First-principles data

With r2SCAN meta-GGA, we obtain for the point defect Au_Ga in wurtzite GaN a distance from the Au atom to its nearest neighbour, N (charge +1) of 2.12 Å, a displacement of the Au atom from the lattice site (charge +1) of 0.03 Å, a distance from the Au atom to its nearest neighbour, N (charge -1) of 2.10 Å, a displacement of the Au atom from the lattice site (charge -1) of 0.37 Å, a distance from the Au atom to its nearest neighbour, N (charge -2) of 2.15 Å and a displacement of the Au atom from the lattice site (charge -2) of 0.44 Å.